Relaxed structures from a DFT study of Ti on Si's site at the C core of the 30° Shockley partial in SiC (F-43m)

They can include metastable forms and reference structures, such as a clean host or a free molecule. Learned potentials proposed many of the starting structures, and made any amorphous part.

The defect in the dipole's cell (C288Si287Ti), relaxed in r2SCAN:
576
Lattice="16.4965 -15.1155 0.7512 15.6266 15.1155 -0.6638 0 0 12.3218" pbc="T T T"
C 9.617 7.24 -0.273
Si 20.342 5.347 -0.167
C 20.323 7.226 -0.173
Si 11.41 7.859 -0.188
Si 22.093 7.861 -0.228
C 11.427 9.752 -0.168
C 16.858 2.197 -0.052
Si 13.282 2.824 -0.086
Si 18.62 2.831 -0.078
C 13.228 4.71 -0.14
C 18.575 4.714 -0.123
Si 15.008 5.337 -0.12
C 14.989 7.224 -0.132
Si 16.769 7.85 -0.128
C 16.772 9.736 -0.104
Si 13.221 10.372 -0.108
Si 18.548 10.36 -0.123
C 18.566 12.244 -0.072
Si 16.938 0.311 0.034
C 13.268 12.263 -0.038
Si 15.067 12.898 -0.02
C 9.982 -0.374 0.132
Si 11.673 0.296 0.051
C 13.502 -2.837 0.17
Si 9.993 -2.259 0.236
Si 20.633 -2.187 0.179
C 22.519 -5.33 0.316
C 24.321 -2.759 0.333
Si 8.252 -4.813 0.367
Si 24.315 -4.68 0.386
C 8.273 -2.991 0.362
C 6.463 -5.391 0.453
Si 4.703 -2.24 0.551
Si 26.149 -2.173 0.652
C 4.728 -0.351 0.665
Si 3.042 0.313 0.742
C 31.681 -0.322 0.841
Si 29.926 0.317 0.894
C 3.212 2.207 0.91
C 26.303 -0.285 0.953
Si 5.026 2.816 0.953
C 5.095 4.712 1.045
Si 26.522 2.895 1.135
C 26.544 4.766 1.168
Si 6.904 5.327 1.183
Si 8.71 7.875 1.24
C 7.376 -0.497 1.27
C 24.751 2.348 1.256
C 10.533 4.697 1.33
Si 22.995 5.389 1.286
C 22.984 7.256 1.295
C 8.89 2.086 1.432
Si 10.605 2.799 1.415
Si 21.273 2.846 1.401
C 15.907 4.711 1.428
C 21.237 4.729 1.365
Si 12.319 5.334 1.383
Si 17.68 5.34 1.417
C 12.308 7.226 1.366
C 17.66 7.223 1.407
Si 14.095 7.852 1.406
Si 19.434 7.85 1.379
C 14.107 9.742 1.432
C 19.432 9.731 1.399
Si 15.893 10.369 1.447
C 23.088 -0.309 1.491
C 14.189 2.195 1.48
C 19.518 2.206 1.466
Si 15.958 2.825 1.477
C 15.932 12.259 1.508
Si 17.718 12.893 1.496
C 12.531 -0.327 1.629
C 17.847 -0.318 1.586
Si 9.03 0.241 1.615
Si 14.285 0.309 1.589
Si 19.602 0.321 1.552
Si 24.727 0.529 1.591
C 14.397 -12.903 1.69
Si 16.179 -12.273 1.668
C 16.228 -10.382 1.727
Si 18.015 -9.755 1.736
Si 16.22 -4.719 1.739
C 16.174 -2.834 1.691
Si 12.612 -2.212 1.712
Si 17.943 -2.202 1.685
Si 12.689 -9.737 1.777
C 12.69 -7.856 1.797
C 18.03 -7.864 1.761
Si 14.464 -7.231 1.764
Si 19.818 -7.238 1.796
C 14.446 -5.347 1.754
C 19.81 -5.346 1.779
Si 10.889 -4.737 1.819
Si 21.597 -4.711 1.828
C 10.858 -2.858 1.788
C 21.557 -2.822 1.764
Si 7.361 -2.303 1.846
Si 23.334 -2.158 1.785
C 23.413 -7.877 1.92
Si 9.136 -7.247 1.896
C 9.125 -5.378 1.91
C 25.22 -5.329 1.964
Si 5.577 -4.765 2.01
C 5.592 -2.895 2.039
Si 27.027 -4.726 2.111
Si 5.798 0.268 2.111
C 27.066 -2.833 2.187
Si 28.883 -2.216 2.261
C 2.185 -0.328 2.276
Si 0.438 0.315 2.325
C 29.028 -0.322 2.413
Si 27.295 0.324 2.502
C 6.001 2.152 2.475
C 27.376 2.225 2.644
Si 25.66 5.386 2.731
Si 7.844 2.732 2.801
Si 23.89 2.949 2.824
C 7.818 4.657 2.761
C 23.877 4.801 2.815
Si 9.612 5.317 2.84
C 9.609 7.227 2.807
C 22.164 2.225 2.941
C 13.226 4.707 2.942
Si 20.344 5.35 2.913
C 14.99 7.224 2.949
C 20.325 7.23 2.908
Si 11.405 7.854 2.892
Si 22.095 7.867 2.852
C 11.421 9.75 2.913
Si 22.224 0.333 3.041
C 11.518 2.182 2.994
C 16.861 2.198 3.028
Si 13.285 2.819 3.006
Si 18.622 2.832 3.002
C 18.577 4.716 2.956
Si 15.007 5.337 2.961
Si 16.771 7.852 2.952
C 16.779 9.741 2.976
Si 13.216 10.371 2.974
Si 18.559 10.367 2.957
C 13.259 12.263 3.045
C 18.601 12.259 3.006
C 15.195 -0.321 3.134
C 20.487 -0.309 3.12
Si 16.948 0.312 3.113
Si 15.056 12.897 3.063
C 17.051 -12.905 3.199
Si 13.526 -12.265 3.25
Si 18.845 -12.275 3.208
C 18.854 -2.832 3.25
Si 15.274 -2.206 3.22
C 9.81 -0.366 3.246
Si 11.599 0.298 3.15
C 13.565 -10.376 3.301
C 18.902 -10.384 3.277
Si 20.699 -9.763 3.329
Si 15.344 -9.749 3.277
C 15.353 -7.861 3.3
C 20.72 -7.865 3.35
Si 11.802 -7.236 3.35
Si 17.134 -7.234 3.298
C 11.787 -5.359 3.344
C 17.12 -5.346 3.287
Si 13.553 -4.724 3.296
Si 18.901 -4.719 3.303
C 13.513 -2.841 3.251
Si 9.952 -2.232 3.328
Si 20.629 -2.193 3.265
C 10.032 -7.865 3.409
Si 22.514 -7.235 3.43
C 22.521 -5.327 3.397
C 24.331 -2.749 3.41
C 6.456 -5.375 3.535
Si 8.218 -4.737 3.455
Si 24.318 -4.677 3.466
C 8.182 -2.82 3.457
Si 4.769 -2.243 3.623
Si 26.179 -2.185 3.729
C 4.948 -0.348 3.713
Si 3.145 0.303 3.802
C 31.652 -0.323 3.927
C 26.419 -0.318 4.045
Si 29.904 0.318 3.985
Si 24.773 0.528 3.956
C 3.262 2.198 3.976
Si 5.076 2.812 4.031
C 5.105 4.709 4.12
Si 26.535 2.903 4.22
C 26.549 4.771 4.249
C 24.78 2.342 4.341
Si 6.908 5.317 4.26
Si 8.709 7.872 4.319
C 8.761 2.122 4.442
C 10.521 4.69 4.414
C 21.235 4.73 4.445
Si 22.993 5.391 4.373
C 12.304 7.221 4.445
C 22.983 7.257 4.375
C 19.514 2.206 4.547
Si 10.564 2.793 4.484
Si 21.269 2.847 4.485
C 15.908 4.711 4.509
Si 12.314 5.328 4.464
Si 17.681 5.339 4.497
C 17.659 7.223 4.488
Si 14.093 7.849 4.485
Si 19.433 7.849 4.46
C 14.106 9.74 4.51
C 19.429 9.728 4.483
Si 15.893 10.368 4.525
C 23.197 -0.272 4.596
Si 19.591 0.321 4.642
C 14.196 2.194 4.563
Si 15.961 2.825 4.559
C 15.935 12.259 4.581
Si 17.722 12.895 4.566
Si 16.174 -12.27 4.749
C 12.541 -0.331 4.682
C 17.839 -0.318 4.671
Si 14.291 0.308 4.654
C 14.39 -12.902 4.771
C 16.226 -10.38 4.808
Si 18.013 -9.75 4.817
C 18.03 -7.86 4.842
Si 14.465 -7.23 4.846
C 14.446 -5.346 4.837
Si 16.22 -4.719 4.821
C 10.861 -2.864 4.848
C 16.173 -2.834 4.774
C 21.573 -2.807 4.843
Si 12.614 -2.215 4.782
Si 17.941 -2.202 4.768
Si 8.936 0.256 4.839
Si 12.692 -9.734 4.859
C 12.691 -7.854 4.88
Si 19.819 -7.234 4.876
C 19.814 -5.341 4.859
Si 10.891 -4.741 4.889
Si 21.603 -4.702 4.908
Si 23.363 -2.14 4.872
C 23.416 -7.887 4.994
Si 9.136 -7.25 4.958
C 9.127 -5.383 4.957
C 25.218 -5.331 5.044
Si 5.574 -4.769 5.101
Si 7.338 -2.297 5.106
Si 27.024 -4.728 5.197
C 5.578 -2.901 5.15
C 27.06 -2.835 5.28
Si 28.876 -2.21 5.35
C 2.199 -0.323 5.316
Si 0.447 0.315 5.378
Si 5.722 0.291 5.364
C 29.003 -0.316 5.516
Si 27.248 0.336 5.603
C 5.955 2.179 5.59
C 7.341 -0.49 5.687
C 27.374 2.23 5.73
C 7.807 4.673 5.845
Si 25.656 5.388 5.811
Si 7.797 2.76 5.88
Si 23.896 2.907 5.894
C 23.88 4.779 5.89
Si 9.606 5.321 5.923
C 9.608 7.229 5.888
Si 22.093 7.86 5.933
C 22.161 2.226 6.016
C 13.226 4.71 6.022
C 18.575 4.714 6.038
Si 15.007 5.337 6.041
Si 20.343 5.347 5.994
C 14.988 7.223 6.029
C 20.323 7.226 5.988
Si 11.405 7.853 5.972
Si 16.768 7.85 6.033
C 11.423 9.747 5.992
Si 18.549 10.361 6.037
Si 22.258 0.344 6.104
C 11.505 2.184 6.059
C 16.86 2.197 6.111
Si 13.278 2.824 6.078
Si 18.622 2.831 6.084
C 16.772 9.736 6.057
Si 13.219 10.37 6.053
C 18.568 12.247 6.088
C 13.267 12.261 6.122
Si 15.065 12.897 6.14
C 15.179 -0.32 6.218
C 20.504 -0.303 6.183
Si 11.671 0.299 6.214
Si 16.94 0.311 6.196
C 17.059 -12.904 6.268
Si 13.522 -12.266 6.333
Si 18.857 -12.275 6.276
C 18.904 -10.383 6.35
C 13.504 -2.837 6.334
C 18.858 -2.829 6.328
Si 15.268 -2.205 6.302
Si 20.633 -2.186 6.34
C 9.977 -0.363 6.293
C 13.565 -10.376 6.382
Si 20.701 -9.766 6.405
Si 15.343 -9.748 6.358
C 15.354 -7.86 6.38
C 20.72 -7.868 6.428
Si 11.798 -7.232 6.432
Si 17.134 -7.233 6.379
C 11.778 -5.353 6.427
C 17.122 -5.345 6.367
Si 13.548 -4.721 6.378
Si 18.903 -4.717 6.382
Si 9.99 -2.253 6.399
C 10.023 -7.853 6.491
Si 22.515 -7.24 6.506
C 22.519 -5.332 6.476
Si 8.253 -4.815 6.529
Si 24.314 -4.681 6.547
C 8.274 -2.994 6.526
C 24.321 -2.76 6.494
C 6.464 -5.392 6.614
Si 4.705 -2.234 6.707
Si 26.149 -2.174 6.813
C 4.733 -0.337 6.814
Si 3.044 0.319 6.898
C 31.679 -0.322 7
C 26.302 -0.286 7.114
Si 29.925 0.317 7.053
C 3.229 2.211 7.063
Si 5.05 2.822 7.12
C 5.094 4.716 7.209
Si 26.522 2.895 7.296
C 26.544 4.766 7.329
Si 6.9 5.324 7.343
C 7.367 -0.501 7.425
C 24.751 2.348 7.417
Si 22.995 5.389 7.447
Si 8.707 7.873 7.401
C 8.781 2.148 7.489
C 10.526 4.702 7.492
C 21.237 4.729 7.526
Si 12.316 5.334 7.544
C 12.305 7.225 7.527
C 22.984 7.256 7.456
Si 19.434 7.85 7.539
C 14.186 2.195 7.64
C 19.519 2.206 7.628
Si 10.566 2.81 7.556
Si 15.957 2.825 7.638
Si 21.274 2.846 7.563
C 15.907 4.71 7.589
Si 17.68 5.34 7.578
C 17.659 7.223 7.568
Si 14.093 7.851 7.566
C 14.106 9.741 7.592
C 19.431 9.73 7.559
Si 15.892 10.368 7.607
C 17.848 -0.318 7.748
C 23.088 -0.309 7.652
Si 8.998 0.272 7.745
Si 19.602 0.321 7.713
C 15.931 12.258 7.668
Si 17.717 12.893 7.654
C 14.395 -12.903 7.848
Si 16.176 -12.271 7.823
Si 17.944 -2.203 7.846
C 12.528 -0.325 7.791
Si 14.284 0.309 7.75
Si 24.727 0.529 7.752
C 16.227 -10.381 7.885
Si 18.013 -9.752 7.894
Si 12.689 -9.737 7.938
C 18.029 -7.862 7.92
Si 14.465 -7.231 7.925
C 14.447 -5.348 7.915
C 19.81 -5.345 7.939
Si 16.221 -4.719 7.9
C 16.175 -2.834 7.852
C 21.556 -2.821 7.923
Si 12.611 -2.21 7.874
Si 23.334 -2.158 7.945
C 12.691 -7.857 7.958
Si 19.817 -7.236 7.955
Si 10.888 -4.735 7.981
Si 21.597 -4.709 7.987
C 10.856 -2.852 7.95
Si 7.358 -2.303 8.005
C 23.413 -7.882 8.075
Si 9.136 -7.247 8.058
C 9.125 -5.378 8.073
C 25.219 -5.33 8.124
Si 5.576 -4.764 8.169
C 5.589 -2.893 8.197
Si 27.026 -4.727 8.272
C 27.065 -2.834 8.348
Si 5.79 0.273 8.271
Si 28.883 -2.216 8.422
C 2.182 -0.328 8.43
Si 0.435 0.315 8.481
C 29.028 -0.322 8.573
Si 27.295 0.324 8.663
C 5.974 2.154 8.652
C 27.376 2.225 8.805
Si 7.799 2.757 8.942
C 7.808 4.672 8.919
Si 25.661 5.386 8.892
Si 23.891 2.949 8.986
C 23.877 4.801 8.976
Si 9.606 5.322 9.002
C 9.608 7.229 8.969
Si 22.095 7.868 9.013
C 11.491 2.187 9.137
C 22.165 2.225 9.102
C 13.224 4.708 9.101
C 18.576 4.716 9.117
Si 15.006 5.336 9.121
Si 20.344 5.35 9.074
C 14.989 7.224 9.109
C 20.325 7.231 9.068
Si 11.404 7.855 9.053
Si 16.77 7.851 9.113
C 16.777 9.74 9.136
C 11.42 9.751 9.074
Si 13.216 10.371 9.135
Si 18.558 10.366 9.117
Si 22.225 0.333 9.202
C 16.86 2.198 9.188
Si 13.273 2.82 9.158
Si 18.622 2.832 9.162
C 13.259 12.263 9.206
C 18.597 12.256 9.166
Si 15.056 12.897 9.223
C 17.043 -12.904 9.35
C 15.195 -0.321 9.294
C 20.487 -0.309 9.281
Si 11.588 0.305 9.305
Si 16.948 0.312 9.274
Si 13.526 -12.266 9.41
Si 18.832 -12.272 9.353
C 18.898 -10.38 9.433
Si 15.344 -9.749 9.437
C 17.121 -5.346 9.448
C 13.513 -2.841 9.411
C 18.855 -2.832 9.411
Si 15.274 -2.206 9.381
Si 20.63 -2.193 9.425
C 9.79 -0.34 9.392
C 13.565 -10.376 9.462
Si 20.695 -9.758 9.488
C 15.354 -7.861 9.461
C 20.717 -7.861 9.508
Si 11.803 -7.236 9.511
Si 17.135 -7.234 9.459
C 11.787 -5.358 9.504
Si 13.553 -4.724 9.457
Si 18.902 -4.719 9.464
Si 9.944 -2.219 9.483
C 10.032 -7.865 9.571
Si 22.512 -7.231 9.585
C 22.52 -5.324 9.554
Si 8.217 -4.733 9.616
Si 24.317 -4.676 9.626
C 8.178 -2.813 9.618
C 24.331 -2.748 9.57
C 6.456 -5.372 9.695
Si 4.762 -2.247 9.781
Si 26.179 -2.185 9.89
C 4.933 -0.358 9.865
Si 3.132 0.304 9.956
C 31.652 -0.323 10.087
Si 29.904 0.318 10.146
Si 24.774 0.528 10.117
C 3.217 2.2 10.118
C 26.419 -0.317 10.206
Si 5.02 2.808 10.173
C 5.094 4.711 10.276
Si 26.536 2.902 10.381
C 26.55 4.771 10.41
Si 6.897 5.332 10.413
C 8.778 2.129 10.549
C 24.781 2.342 10.503
Si 22.993 5.392 10.534
C 22.983 7.258 10.536
Si 8.707 7.876 10.481
Si 10.565 2.807 10.646
Si 21.269 2.847 10.645
C 10.525 4.699 10.572
C 21.235 4.73 10.606
Si 12.317 5.333 10.624
C 12.306 7.224 10.606
C 17.659 7.223 10.649
Si 19.433 7.849 10.621
Si 14.095 7.851 10.646
C 19.429 9.729 10.643
C 14.189 2.194 10.716
C 19.514 2.206 10.708
Si 15.958 2.825 10.716
C 15.907 4.711 10.669
Si 17.681 5.339 10.658
C 14.107 9.741 10.671
Si 15.893 10.369 10.686
C 15.934 12.259 10.743
Si 17.721 12.894 10.727
C 12.536 -0.329 10.836
C 17.839 -0.318 10.832
C 23.198 -0.272 10.757
Si 14.287 0.308 10.811
Si 19.591 0.321 10.803
C 14.389 -12.902 10.931
Si 16.173 -12.271 10.907
C 16.173 -2.834 10.935
Si 12.612 -2.214 10.939
Si 17.941 -2.203 10.929
C 16.225 -10.38 10.968
Si 18.012 -9.751 10.976
Si 12.693 -9.734 11.02
C 12.692 -7.855 11.04
C 18.03 -7.86 11.003
Si 14.465 -7.231 11.007
Si 19.819 -7.233 11.037
C 14.447 -5.347 10.998
C 19.814 -5.34 11.021
Si 10.89 -4.739 11.046
Si 16.22 -4.719 10.982
C 10.858 -2.86 11.002
C 21.574 -2.807 11.004
Si 23.364 -2.14 11.033
Si 8.935 0.259 11.012
C 23.409 -7.873 11.147
Si 9.136 -7.249 11.119
C 9.126 -5.382 11.117
Si 21.603 -4.702 11.069
C 25.218 -5.328 11.205
Si 5.574 -4.767 11.262
C 5.576 -2.897 11.311
Si 7.335 -2.288 11.268
Si 27.024 -4.726 11.358
C 27.06 -2.833 11.442
Si 28.876 -2.21 11.511
C 2.198 -0.325 11.478
Si 0.445 0.314 11.541
Si 5.682 0.277 11.516
C 29.004 -0.315 11.678
C 5.801 2.139 11.704
Si 27.249 0.337 11.764
C 7.33 -0.468 11.862
C 27.376 2.23 11.891
C 7.814 4.753 11.984
Si 25.656 5.388 11.972
Ti 7.741 2.714 12.115
Si 23.896 2.907 12.054
C 23.88 4.779 12.051
Si 9.614 5.332 12.081
C 11.512 2.183 12.217
C 22.161 2.226 12.177
C 20.504 -0.303 12.344
Si 22.258 0.344 12.265
C 17.052 -12.905 12.431
Si 18.846 -12.278 12.435
C 15.178 -0.32 12.377
Si 13.525 -12.266 12.495
C 13.566 -10.376 12.544
C 18.902 -10.386 12.511
Si 15.345 -9.749 12.52
C 15.355 -7.861 12.542
Si 17.135 -7.234 12.541
C 17.122 -5.346 12.529
Si 13.548 -4.721 12.537
Si 18.903 -4.717 12.544
C 18.858 -2.83 12.489
Si 15.267 -2.205 12.461
Si 20.699 -9.767 12.564
C 20.72 -7.868 12.59
Si 11.798 -7.232 12.591
C 11.778 -5.352 12.585
C 10.023 -7.852 12.651
Si 22.514 -7.238 12.667
